DFT results

formula  system  method  remark  binding energy of H relative to an interstitial H 4.6 Å into the amorphous Si3N4, EF at the valence-band maximum of GaN (positive = bound) [eV]  energy gained by binding H, relative to interstitial H 4.6 Å into a-Si3N4, for EF at the centre of the GaN gap [eV]
silicon dangling bond back-bonded to three N atoms with an H atom added, near the interface of Si3N4 on GaN(1-100)  within non-crystalline Si3N4, 5.0 Å from interface no. 2  DFT-r2SCAN  one site in one model; a lower structure may be missing; a form with H as a separate proton is probably lower; not checked against measurements  -4.12  -1.76